Computed values

Compound	Space group	Case	Functional	Remark	Surface energy [J/m²]
orthorhombic ScAsSe(001)	Pnma	18.1 Å film	DFT (LDA)	doubtful: it includes the strain energy of another functional's geometry	0.91